rev-vdW-DF2 run on dissociation of Al(N(CH3)2)2(Cp)* into Al(N(CH3)2)(Cp)* and N(CH3)2* on Al/Ni-terminated NiAl(110) (remark: this method puts whole depositions too far uphill) finished: ΔrE for separately adsorbed species = 0.19 eV
HISS run on a Si vacancy near the interface of SiO2 on Si(110), 2.9 Å into the Si from interface 1, at a site bonded to 4 Si, Fermi level at the VBM of Si, against Si (remark: one site in one model; a nearby site is lower; a lower state of another sort isn't counted; not checked against measurements) finished: E_f (q = +1) = 4.02 eV, E_f (q = -2) = 6.56 eV
r2SCAN-D4/SMD//B3LYP-D4 with 12 explicit outer waters run on the aqueous half-reaction [Sb(OH)4(H2O)2]⁺ + 2 e⁻ ⇌ [Sb(OH)4]⁻ + 2 H2O (remark: the method's mean absolute error on like measurements is 0.30 V) finished: standard half-cell reduction potential versus SHE = 0.20 V
HSE06 on r2SCAN+rVV10 geometries run on wurtzite-type GaN with magnesium substituted on 16.7% and titanium on 16.7% of the cation sites, (0001) film, biaxial strain ε = 0%, one quasi-random cation arrangement in a Ga32Mg8Ti8N48 cell (remark: this method missed its lab check) finished: calculated band gap (counting any defect levels) = 2.75 eV